{"formula": "CuAl5", "sg": "Cmmm", "xc": "EAM (force field)", "Hill shear modulus [GPa]": 56.75, "Young's modulus E in the Hill approximation [GPa]": 151.0}
{"formula": "MgMn₆SnGe₅", "sg": "P6̄m2", "xc": "PET-OMat-S (machine-learned potential)", "Hill shear modulus [GPa]": 68.07, "Young's modulus E in the Hill approximation [GPa]": 167.9, "maximum zone-centre phonon frequency ω_max of the modelled cell [cm^-1]": 324.5, "ΔH_mix relative to MgMn₆Sn₆ (P6/mmm) and MgMn₆Ge₆ (P6/mmm) [meV per atom]": 21.61, "Poisson's ratio (Hill)": 0.234, "longitudinal sound speed in the polycrystalline material [km s⁻¹]": 5.210}
{"formula": "Ba2ZrTiO6", "sg": "Fm-3m", "xc": "PET-OMAD-S (machine-learned potential)", "Hill shear modulus [GPa]": 98.89, "Young's modulus E in the Hill approximation [GPa]": 246.1, "ΔH_mix relative to BaZrO₃ (Pm3̄m) and BaTiO₃ (Pm3̄m) [meV per atom]": -4.181, "Poisson's ratio (Hill)": 0.244, "longitudinal sound speed in the polycrystalline material [km s⁻¹]": 6.834, "polycrystalline transverse sound velocity [km s⁻¹]": 3.976}
{"formula": "MoWPt₃Au₃", "sg": "I4mm", "xc": "EAM (force field)", "Hill shear modulus [GPa]": 29.99, "Young's modulus E in the Hill approximation [GPa]": 85.23, "maximum zone-centre phonon frequency ω_max of the modelled cell [cm^-1]": 155.4, "ΔH_mix relative to Mo₂Pt₃Au₃ (P4mm) and W₂Pt₃Au₃ (P4mm) [meV per atom]": -2.938}
{"formula": "Mn₂ZrSnO₆", "sg": "R3", "xc": "PET-OMat-S (machine-learned potential)", "remark": "not the ground state", "Hill shear modulus [GPa]": 70.77, "Young's modulus E in the Hill approximation [GPa]": 184.9, "maximum zone-centre phonon frequency ω_max of the modelled cell [cm^-1]": 679.2, "ΔH_mix relative to MnZrO₃ (R3c) and MnSnO₃ (R3c) [meV per atom]": -0.259, "Poisson's ratio (Hill)": 0.306, "longitudinal sound speed in the polycrystalline material [km s⁻¹]": 6.753}
{"formula": "ordered In₀.₆Al₀.₄P₀.₆As₀.₄", "sg": "Cm", "xc": "PET-OMat-S (machine-learned potential)", "Hill shear modulus [GPa]": 33.65, "Young's modulus E in the Hill approximation [GPa]": 85.45}
{"formula": "rhombohedral dibismuth triselenide", "sg": "R3̄m", "xc": "PBE+D3(BJ)", "Hill shear modulus [GPa]": 24.38, "Young's modulus E in the Hill approximation [GPa]": 60.82, "c11 [GPa]": 88.02, "c12 [GPa]": 24.49, "c13 [GPa]": 26.19, "c33 [GPa]": 46.71, "lab value": "Bi2Se3 (R-3m): Young's modulus = 110.2 GPa (Se-deficient, Bi-rich, c-axis-oriented film on InP(111), nanoindentation)"}
{"formula": "Sc₅Ta₅Ge₆", "sg": "Pm", "xc": "MACE-MPA-0 (machine-learned potential)", "Hill shear modulus [GPa]": 42.33, "Young's modulus E in the Hill approximation [GPa]": 114.5, "Poisson's ratio (Hill)": 0.353}
{"formula": "Ni₄FeRu₃", "sg": "R3̄m", "xc": "SevenNet-l3i5 (machine-learned potential)", "Hill shear modulus [GPa]": 73.34, "Young's modulus E in the Hill approximation [GPa]": 198.7, "c11 [GPa]": 352.4, "c12 [GPa]": 180.8, "c13 [GPa]": 142.7, "c33 [GPa]": 418.5}
{"formula": "Rb3TaO8", "sg": "I-42m", "xc": "r2SCAN meta-GGA", "Hill shear modulus [GPa]": 15.72, "Young's modulus E in the Hill approximation [GPa]": 40.90, "c11 [GPa]": 77.91, "c12 [GPa]": 25.37, "c13 [GPa]": 15.87, "c33 [GPa]": 48.82}
{"formula": "GaAl2As3", "sg": "Immm", "xc": "GFN1-xTB (tight binding)", "Hill shear modulus [GPa]": 29.51, "Young's modulus E in the Hill approximation [GPa]": 78.97, "Poisson's ratio (Hill)": 0.338}
{"formula": "ordered LiTa₀.₅Nb₀.₅O₃", "sg": "R3", "xc": "PET-OMat-S (machine-learned potential)", "Hill shear modulus [GPa]": 67.68, "Young's modulus E in the Hill approximation [GPa]": 169.7, "ΔH_mix relative to LiNbO₃ (R3c) and LiTaO₃ (R3c) [meV per atom]": 2.658, "Poisson's ratio (Hill)": 0.254, "longitudinal sound speed in the polycrystalline material [km s⁻¹]": 5.933, "polycrystalline transverse sound velocity [km s⁻¹]": 3.408}
{"formula": "Tl₃VSeS₃", "sg": "R3m", "xc": "MACE-MPA-0 (machine-learned potential)", "Hill shear modulus [GPa]": 10.14, "Young's modulus E in the Hill approximation [GPa]": 26.91, "maximum zone-centre phonon frequency ω_max of the modelled cell [cm^-1]": 443.2, "ΔH_mix relative to Tl₃VSe₄ (I4̄3m) and Tl₃VS₄ (I4̄3m) [meV per atom]": -1.903, "Poisson's ratio (Hill)": 0.327, "longitudinal sound speed in the polycrystalline material [km s⁻¹]": 2.515}
{"formula": "fcc platinum", "xc": "EAM (force field)", "Hill shear modulus [GPa]": 42.99, "Young's modulus E in the Hill approximation [GPa]": 121.6, "c11 [GPa]": 264.8, "c12 [GPa]": 222.6, "c44 [GPa]": 68.95, "Poisson's ratio (Hill)": 0.414, "lab value": "shear modulus = 61 GPa (fcc), Young's modulus = 170 GPa (fcc, 293 K), C11 = 347 GPa (cubic, single crystal, 298 K), C12 = 251 GPa (fcc), C44 = 76.5 GPa (fcc), Poisson's ratio = 0.39 (fcc, 293 K)"}
{"formula": "Ga4B2Sb5P", "sg": "P1", "xc": "PET-MAD-S 1.6 (machine-learned potential)", "Hill shear modulus [GPa]": 46.36, "Young's modulus E in the Hill approximation [GPa]": 112.9, "maximum zone-centre phonon frequency ω_max of the modelled cell [cm^-1]": 570.8, "ΔH_mix relative to Ga₂BP₃ (Cc) and Ga₂BSb₃ (Cc) [meV per atom]": 56.30, "Poisson's ratio (Hill)": 0.218, "empirically predicted hardness H_V [GPa]": 7.001}
{"formula": "GaAlS₃", "sg": "C2/m", "xc": "GGA-PBEsol", "Hill shear modulus [GPa]": 33.61, "Young's modulus E in the Hill approximation [GPa]": 88.02, "Poisson's ratio (Hill)": 0.309, "longitudinal sound speed in the polycrystalline material [km s⁻¹]": 6.032, "polycrystalline transverse sound velocity [km s⁻¹]": 3.169}
{"formula": "ScGaP₂O₈", "sg": "P4̄", "xc": "GGA-PBEsol", "Hill shear modulus [GPa]": 12.34, "Young's modulus E in the Hill approximation [GPa]": 29.66, "maximum zone-centre phonon frequency ω_max of the modelled cell [cm^-1]": 1152, "Poisson's ratio (Hill)": 0.202, "longitudinal sound speed in the polycrystalline material [km s⁻¹]": 3.672, "polycrystalline transverse sound velocity [km s⁻¹]": 2.244}
{"formula": "YNbV₅Sn₆", "sg": "Cmm2", "xc": "PET-OMAD-S (machine-learned potential)", "Hill shear modulus [GPa]": 80.55, "Young's modulus E in the Hill approximation [GPa]": 198.5, "maximum zone-centre phonon frequency ω_max of the modelled cell [cm^-1]": 293.4, "ΔH_mix relative to YNb₆Sn₆ (P6/mmm) and YV₆Sn₆ (P6/mmm) [meV per atom]": 9.728, "Poisson's ratio (Hill)": 0.232, "longitudinal sound speed in the polycrystalline material [km s⁻¹]": 5.389}
{"formula": "ordered Cd₀.₈Zn₀.₂Se₀.₆S₀.₄", "sg": "Cm", "xc": "Stillinger-Weber (force field)", "Hill shear modulus [GPa]": 34.93, "Young's modulus E in the Hill approximation [GPa]": 87.96, "maximum zone-centre phonon frequency ω_max of the modelled cell [cm^-1]": 416.8, "ΔH_mix relative to Cd₄ZnS₅ (Cm) and Cd₄ZnSe₅ (Cm) [meV per atom]": 5.567, "Poisson's ratio (Hill)": 0.259, "longitudinal sound speed in the polycrystalline material [km s⁻¹]": 4.491}
{"formula": "K₂TaBiO₆", "sg": "Fm3̄m", "xc": "GGA-PBE", "Hill shear modulus [GPa]": 94.91, "Young's modulus E in the Hill approximation [GPa]": 230.0, "maximum zone-centre phonon frequency ω_max of the modelled cell [cm^-1]": 782.5, "Poisson's ratio (Hill)": 0.212, "longitudinal sound speed in the polycrystalline material [km s⁻¹]": 6.238, "polycrystalline transverse sound velocity [km s⁻¹]": 3.772}
{"formula": "ZrVWC₂", "sg": "R3m", "xc": "SevenNet-l3i5 (machine-learned potential)", "Hill shear modulus [GPa]": 94.47, "Young's modulus E in the Hill approximation [GPa]": 247.9, "c11 [GPa]": 336.0, "c12 [GPa]": 120.3, "c13 [GPa]": 184.1, "c33 [GPa]": 339.9}
{"formula": "W₃Ge₂Si₄", "sg": "I4/mmm", "xc": "PET-OMat-S (machine-learned potential)", "Hill shear modulus [GPa]": 142.3, "Young's modulus E in the Hill approximation [GPa]": 344.1, "c11 [GPa]": 334.9, "c12 [GPa]": 140.3, "c13 [GPa]": 101.3, "c33 [GPa]": 420.6}
{"formula": "ordered Hf₀.₅Zr₀.₂₅Ti₀.₂₅S₂", "sg": "C2/m", "xc": "MACE-MPA-0+D3(BJ) (machine-learned potential)", "Hill shear modulus [GPa]": 26.27, "Young's modulus E in the Hill approximation [GPa]": 66.18}
{"formula": "Se₃S", "sg": "Im3̄m", "xc": "MACE-MPA-0 (machine-learned potential)", "Hill shear modulus [GPa]": 11.53, "Young's modulus E in the Hill approximation [GPa]": 32.80, "Poisson's ratio (Hill)": 0.422}